Relaxed structures from a DFT study of H on O's site in a stack of amorphous HfO2 between TiN(001) electrodes

They can include metastable forms and reference structures, such as a clean host or a free molecule. Learned potentials proposed many of the starting structures, and made any amorphous part.

A periodic cell (HHf53N65O105Ti65), relaxed in HSE06:
289
Lattice="10.79 0 0 0 10.79 0 -0.3902 -0.1193 27.2244" pbc="T T T"
Ti 4.066 3.231 0.024
N 10.284 4.45 0.011
N 5.309 7.794 0.003
N 9.392 8.659 0.02
N 0.319 0.309 0.075
Ti 2.371 0.725 0.069
N 4.473 1.155 0.093
Ti 6.541 1.686 0.082
N 8.609 1.986 0.097
Ti 10.689 2.267 0.139
Ti 8.126 4.086 0.097
Ti 1.644 4.904 0.088
Ti 5.649 5.721 0.067
N 7.775 6.152 0.084
Ti 9.865 6.591 0.07
N 1.131 6.938 0.057
Ti 3.217 7.354 0.074
Ti 7.34 8.11 0.098
Ti 0.69 9.073 0.125
Ti 4.899 9.9 0.103
Ti 9.063 10.757 0.143
Ti 2.818 9.435 2.035
N 2.381 0.732 2.141
N 10.682 2.396 2.135
Ti 1.965 2.798 2.111
N 4.041 3.234 2.089
Ti 6.135 3.596 2.074
N 8.189 4.058 2.141
Ti 10.263 4.506 2.092
N 1.558 4.87 2.117
Ti 3.597 5.338 2.05
N 5.703 5.716 2.104
N 3.214 7.367 2.126
N 7.36 8.207 2.128
Ti 9.453 8.569 2.061
Ti 6.895 10.336 2.061
Ti 0.311 0.327 2.192
Ti 4.472 1.112 2.152
N 6.537 1.572 2.163
Ti 8.625 2.016 2.169
Ti 7.793 6.112 2.175
N 9.849 6.544 2.156
Ti 1.127 6.922 2.169
Ti 5.301 7.825 2.169
N 0.735 9.029 2.168
N 4.857 9.86 2.159
N 9.031 10.703 2.159
N 4.45 1.145 4.243
N 8.601 1.967 4.246
Ti 10.686 2.348 4.184
N 1.975 2.798 4.234
Ti 4.045 3.254 4.169
N 6.111 3.628 4.218
Ti 8.165 4.039 4.214
N 10.267 4.465 4.22
Ti 1.607 4.858 4.175
N 3.616 5.289 4.218
Ti 5.641 5.722 4.213
N 7.778 6.128 4.234
N 1.138 6.957 4.222
Ti 3.225 7.369 4.22
N 5.291 7.785 4.205
N 9.438 8.614 4.247
Ti 0.722 9.085 4.216
N 2.799 9.448 4.237
Ti 4.856 9.818 4.241
N 6.94 10.272 4.237
N 0.314 0.316 4.271
Ti 2.368 0.718 4.281
Ti 6.543 1.514 4.298
Ti 9.863 6.572 4.3
Ti 7.348 8.232 4.264
Ti 9.044 10.678 4.31
N 2.362 0.752 6.349
N 6.534 1.554 6.336
Ti 8.563 2.005 6.343
Ti 1.959 2.788 6.33
N 4.028 3.207 6.303
Ti 6.083 3.591 6.318
N 8.186 4.036 6.325
Ti 10.302 4.497 6.319
N 1.544 4.867 6.342
N 5.702 5.699 6.288
Ti 7.82 6.083 6.316
N 9.852 6.516 6.347
Ti 1.076 6.941 6.269
N 3.209 7.358 6.298
Ti 5.324 7.792 6.254
N 7.382 8.19 6.34
N 0.71 9.035 6.336
N 4.873 9.86 6.342
Ti 0.28 0.32 6.356
Ti 4.461 1.189 6.375
N 10.668 2.382 6.375
Ti 3.614 5.216 6.403
Ti 9.467 8.554 6.398
Ti 2.773 9.475 6.439
Ti 6.944 10.284 6.395
N 9.01 10.683 6.383
Ti 3.229 7.338 8.229
N 6.103 3.617 8.345
Ti 5.668 5.738 8.324
Ti 2.276 0.753 8.383
Ti 6.553 1.49 8.361
N 1.936 2.819 8.414
Ti 4.029 3.319 8.388
Ti 8.186 3.953 8.367
N 10.263 4.448 8.404
N 7.782 6.098 8.446
Ti 9.936 6.501 8.377
N 1.144 6.96 8.384
N 5.287 7.783 8.383
Ti 7.315 8.233 8.36
Ti 0.751 8.982 8.387
Ti 4.873 9.751 8.372
Ti 9.052 10.7 8.421
N 0.304 0.317 8.54
N 4.415 1.157 8.53
N 8.562 1.941 8.524
Ti 10.638 2.45 8.51
Ti 1.521 4.861 8.462
N 3.605 5.34 8.514
N 2.81 9.406 8.53
N 9.479 8.6 8.564
N 6.926 10.221 8.568
O 8.169 4.033 10.402
O 5.705 5.746 10.381
O 7.588 8.126 10.443
O 10.389 2.265 10.489
O 0.721 9.226 10.518
O 2.413 0.554 10.618
O 6.506 1.272 10.569
O 4.043 3.332 10.58
O 1.641 5.16 10.571
Hf 7.662 5.964 10.576
O 9.788 6.463 10.557
Hf 2.815 9.235 10.628
O 4.767 10.036 10.63
Hf 4.41 1.405 10.661
Hf 3.741 5.327 10.67
O 8.976 10.638 10.691
Hf 9.673 8.471 11.089
Hf 0.277 0.544 11.2
Hf 8.308 2.198 11.166
O 3.386 7.363 11.181
Hf 6.745 9.876 11.226
Hf 0.523 5.556 12.157
O 5.655 8.431 12.524
O 8.293 8.981 12.604
O 7.245 3.026 12.69
O 7.613 6.118 12.653
O 10.506 7.396 12.695
O 1.256 1.307 12.807
O 9.566 1.541 12.777
O 4.115 1.615 12.795
O 4.182 5.358 12.793
O 2.596 9.244 12.845
O -0.164 9.896 12.823
O 6.899 0.226 12.959
O 9.976 4.309 12.99
O 1.828 3.947 13.081
Hf 3.935 7.425 13.242
O 1.842 6.556 13.533
Hf 3.736 3.576 13.687
Hf 2.77 0.374 13.753
Hf 7.779 4.469 13.812
Hf 7.127 7.775 13.778
Hf 8.889 10.645 13.774
Hf 0.324 2.791 13.922
Hf 0.819 8.423 14.063
O 5.422 7.163 14.703
Hf 6.037 0.725 14.801
O 4.403 10.226 14.795
O 2.312 2.109 14.865
O 6.209 4.671 15.009
O 7.344 9.389 14.996
O 7.996 1.227 15.112
O 4.836 2.295 15.228
O 2.887 7.84 15.171
O 1.658 10.123 15.178
O 8.109 6.547 15.333
O 8.889 3.934 15.411
O 9.81 9.707 15.404
O -0.203 1.603 15.522
O 3.343 4.478 15.473
O 0.512 4.637 15.54
Hf 1.965 5.978 15.686
O 0.217 7.174 15.673
Hf 6.182 6.126 16.344
Hf 9.68 5.598 16.401
Hf 3.716 9.227 16.447
Hf 8.888 2.336 16.63
Hf 3.256 2.626 16.576
O 6.355 0.055 16.728
Hf 0.38 10.709 16.659
H 3.335 0.371 16.793
Hf 8.082 9.637 16.888
O 4.773 7.628 17.209
O 9.354 0.552 17.529
O 7.042 2.536 17.549
O 5.023 5.001 17.749
O 7.726 5.317 17.686
O 2.126 6.552 17.719
O 1.501 1.349 17.78
O 10.095 3.523 17.795
O 7.299 7.923 17.797
O 2.03 9.426 17.759
O 2.309 3.868 17.927
O 10.137 9.175 17.962
O 4.318 1.898 18.111
O 10.128 6.507 18.26
O 4.644 9.915 18.374
Hf 6.113 0.91 18.644
Hf 0.847 7.93 18.684
Hf 6.523 4.019 18.831
Hf 3.077 0.341 18.908
O 7.565 10.349 18.878
Hf 3.363 5.357 18.963
Hf 0.795 2.941 19.058
Hf 5.568 8.139 19.06
Hf 8.462 6.536 19.458
Hf 9.484 10.371 19.649
O 10.012 1.525 19.884
O 7.044 2.227 19.973
O 6.442 6.477 19.96
O 3.935 7.087 20.001
O 0.586 9.766 20.133
O 4.828 4.232 20.216
O 7.928 4.563 20.189
O 8.605 8.446 20.234
O 4.729 1.005 20.312
O 2.067 1.627 20.298
O 2.236 4.381 20.421
O 1.285 7.025 20.434
O -0.259 3.819 20.557
O 5.952 9.274 20.696
O 3.098 9.771 20.675
Hf 8.759 2.808 20.857
O 9.535 6.276 21.224
Hf 3.472 2.886 21.542
Hf 0.579 5.329 21.598
Hf 1.517 -0.026 21.682
Hf 5.733 5.441 21.755
Hf 2.829 7.674 21.806
O 9.024 10.628 21.772
Hf 7.64 9.069 21.917
Hf 4.735 10.472 21.868
O 3.298 1.022 22.525
O 6.687 7.227 22.608
O 8.535 2.381 22.744
O 4.955 3.599 22.735
O 4.176 6.216 22.74
O 4.298 8.687 22.813
O 2.184 3.597 22.944
O 1.762 6.302 22.91
O 1.776 9.187 22.878
O 0.575 1.144 23.013
O 7.133 4.791 22.977
O 6.452 10.398 22.998
O 10.112 4.789 23.138
Hf 8.605 6.191 23.051
O 9.005 8.203 23.127
Hf 9.488 0.982 23.607
Hf 2.954 5.268 24.407
Hf 5.142 7.591 24.372
Hf 1.723 2.402 24.678
Hf 5.924 3.611 24.683
O 5.129 5.583 25.023
O 3.09 7.294 25.039
Hf 2.303 9.313 25.007
O 8.573 10.522 24.96
O 6.101 1.631 25.084
O 10.366 2.299 25.05
O 3.597 3.315 25.107
O 9.254 6.376 25.059
O 6.931 8.293 25.136
Hf 6.406 10.466 25.122
O 2.126 0.535 25.203
Hf 9.831 4.314 25.151
O 1.183 4.553 25.18
Hf 9.201 8.463 25.151
O 0.334 8.952 25.219
O 4.54 9.566 25.16
O 7.849 3.898 25.266
N 1.602 2.642 27.084
N 5.71 3.575 27.058
N 3.226 5.197 27.129
N 2.423 9.318 27.147
N 6.569 10.214 27.218
